Relaxed structures from a DFT study of an O vacancy near the interface of GeO2 on Ge(001)

They can include metastable forms and reference structures, such as a clean host or a free molecule. Learned potentials proposed many of the starting structures, and made any amorphous part.

A periodic cell (Ge124H6O62, charge -1, net moment 1 μB), relaxed in r2SCAN:
192
Lattice="11.3532 0 0 0 11.3532 0 0.4811 -0.3806 28.5721" pbc="T T T"
O 4.958 4.853 0.122
H 4.307 9.291 0.056
O 5.919 0.339 0.531
O 3.128 2.821 0.841
O 8.558 8.266 0.784
H 11.121 5.417 1.004
Ge 7.214 1.311 1.273
Ge 2.023 7.421 1.291
Ge 9.752 9.492 1.31
Ge 1.932 1.655 1.476
Ge 4.256 4.026 1.519
Ge 10.146 4.359 1.52
Ge 3.829 9.176 1.486
Ge 7.399 7.133 1.569
Ge 0.176 8.385 2.644
Ge 3.015 11.173 2.72
Ge 8.602 11.191 2.672
Ge 5.892 2.743 2.786
Ge 0.143 2.765 2.773
Ge 2.926 5.629 2.765
Ge 5.71 8.357 2.839
Ge 8.677 5.609 2.973
Ge 10.052 1.266 4.111
Ge 4.462 1.247 4.157
Ge 1.522 4.202 4.209
Ge 10.165 7.04 4.239
Ge 1.49 9.864 4.155
Ge 7.162 9.854 4.169
Ge 7.228 4.148 4.274
Ge 4.383 6.909 4.278
Ge 2.994 2.718 5.539
Ge 8.673 2.693 5.601
Ge 2.936 8.415 5.585
Ge 8.648 8.45 5.571
Ge 11.443 11.246 5.601
Ge 5.794 5.523 5.696
Ge 0.153 5.589 5.681
Ge 5.824 11.248 5.662
Ge 1.545 1.322 6.98
Ge 10.066 4.136 7.037
Ge 7.246 7.006 7.01
Ge 4.37 9.816 7.026
Ge 7.253 1.308 7.062
Ge 4.372 4.095 7.068
Ge 1.571 7.001 7.075
Ge 10.038 9.839 7.052
Ge 2.95 -0.1 8.418
Ge 0.145 2.725 8.441
Ge 8.64 5.573 8.432
Ge 5.811 8.4 8.439
Ge 8.645 -0.104 8.497
Ge 5.815 2.706 8.479
Ge 2.978 5.555 8.481
Ge 11.47 8.407 8.463
Ge 4.363 1.292 9.872
Ge 10.086 1.319 9.891
Ge 1.546 4.13 9.892
Ge 7.226 4.171 9.866
Ge 4.417 6.978 9.886
Ge 10.048 6.975 9.88
Ge 1.558 9.827 9.859
Ge 7.208 9.816 9.892
Ge 5.747 -0.14 11.293
Ge 11.505 -0.126 11.288
Ge 2.974 2.716 11.318
Ge 8.662 2.776 11.274
Ge 5.811 5.552 11.32
Ge 11.478 5.558 11.292
Ge 2.995 8.42 11.281
Ge 8.628 8.391 11.309
Ge 7.161 1.364 12.601
Ge 1.582 1.248 12.734
Ge 1.572 6.989 12.67
Ge 7.206 6.978 12.75
Ge 10.086 9.811 12.699
Ge 4.37 4.158 12.756
Ge 10.077 4.16 12.75
Ge 4.368 9.807 12.796
Ge 8.583 -0.053 13.939
Ge 5.774 2.698 14.137
Ge 11.525 2.681 14.103
Ge 11.552 8.384 14.119
Ge 2.956 5.61 14.161
Ge 8.662 5.609 14.165
Ge 5.774 8.361 14.216
Ge 2.942 -0.155 14.266
Ge 10.022 1.247 15.407
Ge 7.284 9.868 15.416
Ge 1.566 4.117 15.525
Ge 7.196 4.165 15.497
Ge 4.434 1.24 15.643
Ge 10.149 7.003 15.574
Ge 4.296 7.013 15.728
Ge 1.535 9.73 15.731
Ge 9.162 8.961 16.679
Ge 10.918 10.792 16.744
Ge 8.844 2.9 16.756
Ge 5.92 -0.201 16.938
Ge 3.249 2.989 16.935
Ge 11.285 5.282 16.902
Ge 5.693 5.407 17.009
O 9.938 4.189 17.23
O 4.552 4.096 17.365
Ge 2.94 8.4 17.354
H 6.801 0.699 17.806
O 11.079 0.272 18.324
O 8.318 2.295 18.341
H 0.473 5.577 18.278
O 8.444 8.671 18.272
O 2.541 2.639 18.519
O 2.065 7.313 18.55
Ge 4.605 9.825 18.51
O 3.826 -0.128 19.318
O 10.667 7.422 19.488
O 5.484 8.811 19.616
O 1.222 9.621 19.563
O 6.994 4.285 19.802
Ge 0.983 7.905 19.818
Ge 9.25 8.434 19.816
Ge 11.315 10.807 19.846
Ge 8.359 3.17 19.854
O 9.944 3.875 20.047
Ge 2.844 3.227 20.142
O 4.162 4.369 20.251
O 9.882 9.985 20.39
O 1.397 4.068 20.647
O 7.977 7.939 20.855
Ge 6.718 9.338 20.927
Ge 3.973 0.396 20.97
O 0.546 0.606 20.989
Ge 5.731 4.594 21.018
O 8.138 2.011 21.145
O 3.04 1.845 21.191
O 5.656 0.776 21.266
Ge 11.143 3.908 21.315
O 1.275 7.543 21.508
O 5.909 6.168 21.645
O 3.5 10.437 22.014
Ge 6.682 1.902 22.106
O 10.857 5.377 22.177
O 5.932 3.449 22.322
O 5.588 8.491 22.409
O 10.862 2.659 22.492
Ge 11.45 1.027 22.623
Ge 11.727 6.739 22.803
O 10.249 -0.09 23.181
Ge 4.409 9.551 23.223
Ge 6.023 6.856 23.307
O 10.359 7.574 23.55
O 7.693 6.226 23.64
O 1.438 0.983 23.744
O 7.153 1.425 23.701
O 3.504 2.94 23.781
O 4.467 6.045 23.867
H 3.819 3.816 24.046
O 1.582 6.345 24.007
O 3.186 8.657 24.069
O 5.107 10.783 24.249
Ge 9.158 6.679 24.511
Ge 3.145 6.969 24.547
Ge 6.679 0.05 24.641
O 8.025 10.29 24.554
Ge 2.145 2.304 24.651
O 5.959 7.994 24.785
Ge 9.629 11.013 24.807
O 0.954 3.559 24.852
O 10.047 5.281 25.116
O 10.534 9.725 25.545
H 9.596 0.933 25.63
O 8.619 7.599 25.919
Ge 11.235 4.344 25.968
O 2.748 1.6 26.133
Ge 6.908 7.872 26.219
O 6.532 0.633 26.288
O 3.079 6.819 26.3
O 1.714 10.191 26.525
O 10.383 3.034 26.79
Ge 11.529 9.457 26.924
Ge 2.624 0.19 27.126
O 6.273 6.486 27.088
O 11.778 7.742 27.062
O 0.896 5.105 27.193
O 6.645 9.287 27.229
Ge 1.745 6.637 27.439
O 4.187 10.881 27.525
Ge 5.932 10.867 27.48
O 8.067 4.316 27.645
Ge 9.335 3.222 28.193
Ge 6.887 5.431 28.335
O 10.76 9.975 28.42
O 8.609 1.635 28.498
O 1.725 0.636 28.561

A periodic cell (Ge124H6O62, charge -1, net moment 1 μB), relaxed in r2SCAN:
192
Lattice="11.3532 0 0 0 11.3532 0 0.4811 -0.3806 28.5721" pbc="T T T"
H 4.322 9.279 0.034
O 5.066 4.714 0.115
O 5.827 0.452 0.536
O 3.164 2.798 0.82
O 8.602 8.244 0.768
H 11.155 5.388 0.981
Ge 7.196 1.333 1.269
Ge 2.036 7.409 1.28
Ge 9.777 9.484 1.31
Ge 1.956 1.639 1.437
Ge 4.29 3.986 1.523
Ge 10.181 4.335 1.502
Ge 3.861 9.154 1.466
Ge 7.462 7.119 1.599
Ge 0.21 8.386 2.641
Ge 8.618 11.194 2.637
Ge 2.971 5.618 2.735
Ge 3.055 11.161 2.681
Ge 0.188 2.748 2.753
Ge 5.922 2.741 2.82
Ge 5.757 8.352 2.819
Ge 8.746 5.595 2.977
Ge 4.5 1.222 4.147
Ge 10.095 1.252 4.079
Ge 1.546 9.86 4.133
Ge 1.579 4.187 4.182
Ge 4.446 6.89 4.246
Ge 10.231 7.029 4.235
Ge 7.21 9.848 4.15
Ge 7.288 4.147 4.271
Ge 3.053 2.71 5.52
Ge 3.012 8.406 5.54
Ge 8.713 8.449 5.547
Ge 8.741 2.69 5.573
Ge 0.149 11.246 5.574
Ge 5.883 11.237 5.644
Ge 5.865 5.525 5.687
Ge 0.232 5.583 5.662
Ge 1.613 1.315 6.959
Ge 7.327 1.306 7.024
Ge 4.449 4.083 7.044
Ge 10.145 4.127 7.004
Ge 1.67 6.995 7.034
Ge 7.332 7.004 6.995
Ge 4.444 9.791 6.995
Ge 10.114 9.832 7.024
Ge 0.227 2.732 8.415
Ge 5.898 2.691 8.45
Ge 8.751 5.576 8.407
Ge 0.235 8.413 8.409
Ge 5.897 8.398 8.415
Ge 3.031 11.233 8.376
Ge 8.731 -0.091 8.456
Ge 3.07 5.556 8.451
Ge 4.45 1.251 9.829
Ge 7.323 4.166 9.812
Ge 10.216 6.972 9.828
Ge 1.649 9.829 9.839
Ge 7.3 9.834 9.842
Ge 10.181 1.319 9.859
Ge 1.644 4.13 9.857
Ge 4.509 6.977 9.862
Ge 3.045 2.666 11.248
Ge 8.767 2.786 11.226
Ge 8.806 8.437 11.176
Ge 0.258 -0.108 11.271
Ge 5.913 5.536 11.265
Ge 0.296 5.585 11.297
Ge 3.101 8.435 11.264
Ge 5.836 11.196 11.285
Ge 7.272 1.364 12.546
Ge 7.41 7.012 12.537
Ge 4.457 4.074 12.644
Ge 10.224 4.154 12.683
Ge 1.765 7.009 12.727
Ge 10.212 9.816 12.667
Ge 1.695 1.231 12.752
Ge 4.451 9.8 12.823
Ge 8.692 -0.028 13.89
Ge 8.784 5.634 13.996
Ge 0.279 2.707 14.102
Ge 5.892 2.698 14.075
Ge 6.017 8.317 14.052
Ge 0.341 8.44 14.123
Ge 3.229 5.57 14.153
Ge 3.042 -0.137 14.353
Ge 7.065 4.476 15.297
Ge 7.345 9.899 15.328
Ge 9.989 1.39 15.388
Ge 5.297 6.386 15.412
Ge 1.672 4.189 15.501
Ge 10.194 7.047 15.45
Ge 4.563 1.327 15.7
Ge 1.614 9.719 15.856
Ge 9.18 8.972 16.589
Ge 8.741 3.173 16.693
Ge 10.879 10.868 16.728
Ge 11.332 5.384 16.811
Ge 5.924 11.036 16.943
Ge 3.325 3.121 16.983
O 10.035 4.24 17.225
O 4.511 4.372 17.471
Ge 2.805 7.9 17.689
Ge 4.658 6.154 17.77
H 6.849 0.434 17.908
O 8.346 8.587 18.131
O 8.219 2.456 18.24
H 0.529 5.812 18.163
O 10.782 0.313 18.332
Ge 4.512 9.627 18.437
O 2.509 2.631 18.488
O 2.001 7.38 19.241
O 3.818 11.08 19.232
O 10.532 7.548 19.643
Ge 9.03 8.463 19.736
Ge 8.26 3.178 19.822
O 6.877 4.283 19.82
O 5.485 8.891 19.755
O 0.915 9.83 19.785
Ge 6.178 7.25 19.896
Ge 10.915 10.93 19.899
O 9.803 3.93 20.106
Ge 2.692 3.073 20.166
Ge 0.756 8.134 20.168
O 3.982 4.265 20.325
O 9.462 10.051 20.374
O 7.801 7.604 20.6
O 1.259 3.877 20.726
Ge 3.942 0.222 20.888
O 11.365 0.854 20.975
Ge 5.574 4.494 20.993
O 2.945 1.634 21.109
O 8.018 1.961 21.058
O 5.609 0.622 21.276
Ge 10.998 3.944 21.378
O 5.711 6.198 21.448
O 0.981 7.931 21.879
O 3.393 10.307 21.944
Ge 6.592 1.821 22.061
O 10.839 5.514 22.075
O 5.861 3.4 22.31
O 5.52 8.459 22.507
Ge 11.152 1.148 22.683
O 10.62 2.814 22.659
Ge 11.563 6.808 22.968
Ge 4.301 9.509 23.204
O 10.02 -0.02 23.268
Ge 5.901 7.003 23.464
O 3.346 2.926 23.604
O 7.509 6.242 23.645
O 1.233 1.025 23.681
O 7.067 1.37 23.661
O 10.143 7.559 23.679
O 4.388 6.071 23.819
H 3.779 3.706 23.975
O 1.459 6.329 24.101
O 3.088 8.647 24.12
O 4.958 10.797 24.199
Ge 6.535 0.021 24.622
Ge 2.049 2.289 24.573
Ge 8.979 6.615 24.596
Ge 3.045 6.958 24.569
O 7.871 10.241 24.617
O 0.946 3.602 24.868
Ge 9.457 10.992 24.899
O 5.816 8.005 24.987
O 9.93 5.199 25.051
O 10.399 9.703 25.585
H 9.401 0.88 25.766
Ge 11.16 4.334 25.948
O 2.76 1.582 26.007
O 8.483 7.491 26.03
O 6.397 0.655 26.254
O 3.053 6.727 26.31
Ge 6.81 7.891 26.388
O 1.617 10.283 26.421
O 10.354 2.996 26.765
Ge 11.494 9.481 26.9
O 11.797 7.775 26.997
Ge 2.587 0.219 27.063
O 0.758 5.141 27.191
O 6.168 6.544 27.298
O 6.672 9.364 27.326
Ge 1.698 6.622 27.442
O 4.115 10.845 27.5
Ge 5.863 10.916 27.501
O 8.136 4.401 27.606
Ge 9.33 3.229 28.181
Ge 6.919 5.408 28.401
O 10.797 9.981 28.431
O 1.715 0.704 28.5
O 8.543 1.67 28.468

A periodic cell (Ge124H6O62, charge -2), relaxed in r2SCAN:
192
Lattice="11.3532 0 0 0 11.3532 0 0.4811 -0.3806 28.5721" pbc="T T T"
H 4.314 9.277 0.046
O 4.974 4.833 0.11
O 5.938 0.326 0.514
O 3.136 2.812 0.827
O 8.565 8.255 0.773
H 11.13 5.408 0.994
Ge 7.227 1.3 1.264
Ge 2.033 7.409 1.284
Ge 9.761 9.48 1.302
Ge 1.943 1.644 1.467
Ge 4.266 4.014 1.509
Ge 10.158 4.35 1.513
Ge 3.839 9.165 1.477
Ge 7.409 7.122 1.564
Ge 0.185 8.375 2.636
Ge 3.026 11.163 2.712
Ge 8.613 11.181 2.664
Ge 5.902 2.73 2.777
Ge 0.155 2.754 2.765
Ge 2.938 5.618 2.756
Ge 5.719 8.348 2.831
Ge 8.687 5.598 2.966
Ge 10.062 1.257 4.102
Ge 1.499 9.855 4.146
Ge 4.472 1.237 4.151
Ge 1.534 4.193 4.202
Ge 10.174 7.031 4.233
Ge 7.172 9.845 4.162
Ge 7.238 4.138 4.267
Ge 4.392 6.901 4.269
Ge 3.004 2.71 5.534
Ge 8.683 2.684 5.594
Ge 2.945 8.406 5.578
Ge 8.657 8.442 5.566
Ge 0.1 11.238 5.593
Ge 5.804 5.516 5.686
Ge 0.163 5.58 5.674
Ge 5.835 11.239 5.656
Ge 1.554 1.315 6.974
Ge 10.075 4.128 7.031
Ge 7.252 6.999 7.003
Ge 4.379 9.808 7.02
Ge 10.047 9.832 7.045
Ge 7.262 1.301 7.057
Ge 4.384 4.09 7.06
Ge 1.579 6.994 7.069
Ge 2.959 -0.105 8.411
Ge 0.156 2.72 8.437
Ge 8.647 5.567 8.424
Ge 5.821 8.396 8.437
Ge 8.654 -0.112 8.492
Ge 5.825 2.701 8.473
Ge 2.988 5.548 8.474
Ge 11.477 8.4 8.457
Ge 4.371 1.289 9.865
Ge 10.093 1.314 9.886
Ge 1.558 4.126 9.888
Ge 7.237 4.166 9.862
Ge 4.426 6.972 9.882
Ge 10.051 6.968 9.872
Ge 1.568 9.822 9.851
Ge 7.215 9.815 9.892
Ge 5.755 -0.135 11.293
Ge 11.515 -0.131 11.281
Ge 2.99 2.717 11.315
Ge 8.671 2.77 11.275
Ge 5.818 5.545 11.318
Ge 11.484 5.554 11.282
Ge 3.003 8.417 11.276
Ge 8.629 8.379 11.303
Ge 7.159 1.377 12.611
Ge 1.593 1.246 12.725
Ge 10.088 4.159 12.747
Ge 1.581 6.979 12.659
Ge 10.092 9.802 12.686
Ge 4.383 4.151 12.764
Ge 7.209 6.971 12.753
Ge 4.383 9.8 12.79
Ge 8.586 -0.061 13.92
Ge 11.536 2.677 14.099
Ge 11.562 8.378 14.106
Ge 5.819 2.742 14.173
Ge 2.982 5.63 14.153
Ge 8.642 5.572 14.166
Ge 5.746 8.327 14.222
Ge 2.956 -0.156 14.252
Ge 10.001 1.261 15.389
Ge 7.279 9.852 15.382
Ge 1.595 4.12 15.504
Ge 10.143 6.989 15.538
Ge 4.44 1.25 15.625
Ge 7.11 4.29 15.596
Ge 1.546 9.729 15.716
Ge 4.389 6.885 15.769
Ge 9.165 8.954 16.641
Ge 8.806 2.94 16.709
Ge 10.914 10.795 16.708
Ge 5.925 -0.207 16.907
Ge 3.276 2.999 16.938
Ge 11.293 5.273 16.865
O 9.993 4.136 17.224
Ge 2.973 8.352 17.279
O 4.598 4.035 17.402
Ge 5.738 5.461 17.41
H 6.812 0.685 17.778
H 0.48 5.597 18.237
O 8.455 8.672 18.244
O 11.072 0.254 18.305
O 8.344 2.269 18.304
O 2.513 2.644 18.511
O 2.082 7.322 18.532
Ge 4.6 9.805 18.46
O 3.821 -0.149 19.285
O 10.682 7.422 19.473
O 5.484 8.824 19.601
O 1.231 9.63 19.594
Ge 8.393 3.1 19.832
O 7.029 4.214 19.835
Ge 1 7.908 19.794
Ge 9.256 8.425 19.785
Ge 11.304 10.802 19.828
O 9.973 3.815 20.043
Ge 2.851 3.196 20.134
O 4.181 4.323 20.282
O 9.876 9.974 20.38
O 1.425 4.043 20.696
O 7.981 7.918 20.818
Ge 3.978 0.361 20.934
Ge 6.725 9.32 20.9
O 0.503 0.626 20.968
Ge 5.758 4.538 21.03
O 8.17 1.929 21.119
O 5.661 0.744 21.238
O 3.041 1.803 21.176
Ge 11.156 3.882 21.319
O 1.287 7.52 21.486
O 5.934 6.116 21.65
O 3.506 10.409 21.993
Ge 6.712 1.844 22.077
O 10.852 5.362 22.162
O 5.973 3.391 22.334
O 5.585 8.448 22.391
O 10.865 2.656 22.524
Ge 11.434 1.014 22.613
Ge 0.383 6.721 22.775
O 10.24 -0.109 23.175
Ge 4.412 9.517 23.195
Ge 6.034 6.828 23.298
O 10.375 7.557 23.54
O 7.708 6.204 23.64
O 1.424 0.955 23.737
O 7.188 1.354 23.669
O 3.515 2.898 23.767
O 4.477 6.019 23.866
H 3.817 3.782 24.018
O 1.587 6.321 23.987
O 3.191 8.632 24.054
O 5.115 10.742 24.23
Ge 9.177 6.66 24.5
Ge 3.148 6.944 24.53
Ge 6.689 -0.001 24.621
Ge 2.15 2.272 24.632
O 8.037 10.238 24.566
O 5.975 7.97 24.774
Ge 9.634 10.983 24.802
O 0.985 3.546 24.854
O 10.064 5.261 25.109
O 10.566 9.707 25.528
H 9.591 0.898 25.632
O 8.639 7.578 25.913
Ge 11.252 4.325 25.959
O 2.754 1.565 26.114
Ge 6.926 7.851 26.206
O 6.54 0.604 26.263
O 3.081 6.799 26.285
O 1.737 10.152 26.536
O 10.398 3.015 26.781
Ge 11.541 9.433 26.919
Ge 2.637 0.166 27.12
O 6.289 6.467 27.077
O 11.781 7.717 27.061
O 0.907 5.086 27.19
O 6.657 9.264 27.22
Ge 1.756 6.619 27.435
Ge 5.948 10.847 27.467
O 4.203 10.867 27.518
O 8.083 4.304 27.635
Ge 9.351 3.21 28.185
Ge 6.901 5.416 28.329
O 10.763 9.96 28.405
O 8.621 1.624 28.487
O 1.737 0.623 28.551

A periodic cell (Ge124H6O62, charge -2), relaxed in r2SCAN:
192
Lattice="11.3532 0 0 0 11.3532 0 0.4811 -0.3806 28.5721" pbc="T T T"
H 4.28 9.306 0.05
O 4.952 4.832 0.088
O 5.889 0.39 0.491
O 3.113 2.814 0.806
O 8.537 8.249 0.76
H 11.091 5.428 0.984
Ge 7.203 1.314 1.267
Ge 2.027 7.42 1.294
Ge 9.734 9.474 1.29
Ge 1.928 1.646 1.463
Ge 4.242 4.015 1.494
Ge 10.133 4.368 1.525
Ge 3.822 9.184 1.485
Ge 7.384 7.125 1.573
Ge 0.159 8.381 2.628
Ge 8.587 11.181 2.65
Ge 3.003 11.176 2.726
Ge 5.875 2.743 2.776
Ge 0.134 2.761 2.756
Ge 2.92 5.619 2.752
Ge 5.696 8.357 2.834
Ge 8.661 5.61 2.98
Ge 10.03 1.267 4.089
Ge 1.463 9.865 4.141
Ge 4.447 1.254 4.157
Ge 1.508 4.202 4.197
Ge 10.149 7.048 4.237
Ge 7.149 9.858 4.16
Ge 7.203 4.15 4.269
Ge 4.363 6.909 4.267
Ge 2.974 2.724 5.537
Ge 8.65 2.692 5.584
Ge 2.909 8.416 5.566
Ge 8.627 8.458 5.569
Ge 11.417 11.251 5.587
Ge 5.77 5.53 5.689
Ge 0.135 5.591 5.671
Ge 5.81 11.252 5.654
Ge 1.516 1.328 6.968
Ge 10.036 4.141 7.019
Ge 7.214 7.016 7.002
Ge 4.343 9.819 7.002
Ge 10.012 9.852 7.048
Ge 7.229 1.32 7.056
Ge 4.346 4.109 7.065
Ge 1.545 7.011 7.066
Ge 2.931 -0.092 8.393
Ge 11.466 2.735 8.427
Ge 8.61 5.581 8.413
Ge 5.769 8.408 8.429
Ge 8.613 -0.094 8.493
Ge 5.79 2.721 8.475
Ge 2.947 5.567 8.478
Ge 11.442 8.418 8.456
Ge 1.544 9.843 9.838
Ge 4.329 1.305 9.854
Ge 10.05 1.339 9.885
Ge 1.506 4.143 9.88
Ge 7.194 4.198 9.864
Ge 4.377 6.992 9.892
Ge 10.008 6.983 9.862
Ge 7.158 9.83 9.875
Ge 5.703 -0.123 11.284
Ge 11.493 -0.103 11.256
Ge 2.939 2.732 11.296
Ge 8.627 2.803 11.275
Ge 5.771 5.571 11.329
Ge 11.436 5.573 11.28
Ge 2.952 8.436 11.291
Ge 8.566 8.389 11.274
Ge 7.111 1.394 12.589
Ge 10.062 9.806 12.608
Ge 1.548 1.277 12.726
Ge 1.522 6.991 12.673
Ge 4.316 4.165 12.751
Ge 10.038 4.192 12.76
Ge 7.148 7.015 12.766
Ge 4.335 9.825 12.801
Ge 8.611 -0.03 13.828
Ge 5.73 2.729 14.147
Ge 11.506 2.72 14.11
Ge 11.464 8.396 14.082
Ge 8.576 5.606 14.175
Ge 2.942 5.657 14.166
Ge 2.877 -0.147 14.254
Ge 5.699 8.38 14.261
Ge 7.303 9.948 15.299
Ge 9.967 1.278 15.36
Ge 1.531 4.176 15.544
Ge 7.012 4.292 15.548
Ge 4.349 1.274 15.638
Ge 10.053 7.037 15.571
Ge 1.462 9.709 15.675
Ge 4.282 6.965 15.779
Ge 8.716 2.937 16.646
Ge 9.075 9.012 16.683
Ge 10.873 10.815 16.696
Ge 5.976 -0.118 16.831
Ge 11.185 5.303 16.891
Ge 3.227 3.049 16.961
O 9.846 4.18 17.166
Ge 5.68 5.519 17.318
Ge 2.801 8.359 17.347
O 4.53 4.098 17.458
O 5.388 9.698 17.487
H 6.689 0.692 17.908
O 11.132 0.293 18.28
O 8.344 2.242 18.266
H 11.631 5.538 18.313
O 8.32 8.745 18.292
O 1.778 7.239 18.463
O 2.513 2.666 18.565
Ge 4.377 9.454 18.969
O 3.982 -0.093 19.212
O 10.494 7.508 19.597
O 1.154 9.603 19.659
Ge 8.497 3.063 19.781
Ge 0.849 7.882 19.794
Ge 9.135 8.61 19.832
Ge 11.298 10.855 19.813
O 7.159 4.226 19.859
O 10.097 3.735 20.001
Ge 2.929 3.188 20.171
O 4.234 4.376 20.322
Ge 6.259 7.578 20.413
O 9.785 10.158 20.357
Ge 4.145 0.337 20.878
O 1.521 3.971 20.855
O 0.572 0.654 20.953
Ge 5.839 4.413 21.009
O 7.947 8.056 20.956
O 8.278 1.888 21.067
O 3.321 1.83 21.204
O 5.86 0.48 21.29
Ge 11.206 3.823 21.347
O 1.252 7.452 21.456
O 6.107 6.005 21.715
O 3.579 10.367 21.892
Ge 6.842 1.711 22.034
O 10.851 5.301 22.177
O 6.012 3.229 22.265
O 5.599 8.279 22.339
O 10.85 2.606 22.544
Ge 11.489 0.989 22.608
Ge 0.388 6.667 22.77
Ge 4.48 9.466 23.083
O 10.331 -0.175 23.163
Ge 6.089 6.821 23.443
O 7.322 1.288 23.643
O 10.395 7.51 23.558
O 1.51 0.954 23.691
O 7.736 6.163 23.74
O 3.553 2.941 23.828
O 4.536 6.001 23.904
O 1.633 6.282 23.952
O 3.255 8.607 23.979
H 3.826 3.821 24.12
O 5.208 10.684 24.105
Ge 3.168 6.942 24.514
Ge 6.758 -0.061 24.58
Ge 2.181 2.262 24.641
Ge 9.226 6.643 24.57
O 8.106 10.179 24.564
O 6.041 8.02 24.815
Ge 9.7 10.933 24.785
O 0.968 3.493 24.853
O 10.106 5.247 25.164
O 10.62 9.65 25.503
H 9.661 0.853 25.609
Ge 11.291 4.289 25.997
O 8.688 7.577 25.968
O 2.747 1.538 26.125
O 6.555 0.567 26.205
O 3.097 6.824 26.266
Ge 6.981 7.87 26.265
O 1.754 10.103 26.544
O 10.414 3.002 26.82
Ge 11.556 9.386 26.923
Ge 2.645 0.127 27.118
O 6.305 6.473 27.075
O 11.789 7.669 27.062
O 0.993 5.045 27.187
O 6.72 9.279 27.272
Ge 1.792 6.605 27.442
O 4.223 10.816 27.431
Ge 5.964 10.855 27.449
O 8.071 4.302 27.628
Ge 9.337 3.215 28.202
Ge 6.89 5.408 28.337
O 10.747 9.932 28.382
O 8.606 1.628 28.49
O 1.753 0.571 28.554
